When Sb-doped ZnO (P63mc, 2.08% of Zn sites substituted, 8.8×10²⁰ cm⁻³) (without spin-orbit coupling, r2SCAN cell size and shape kept as before doping, periodically spaced neutral dopants, local point group 3m) is calculated with r2SCAN (remark: not checked against measurements; another form is close in energy, and other methods may prefer it), the theoretical mean energy of the impurity band in the gap (above the valence band edge) is 0.26 eV, the theoretical bottom of the impurity band in the gap (above the valence band edge) is 0.14 eV, the theoretical top of the impurity band in the gap (above the valence band edge) is 0.33 eV, the filling of the impurity band in the gap is 100 %, the share on Sb of the impurity band in the gap is 18 % and the share on Sb's neighbors of the impurity band in the gap is 48 %.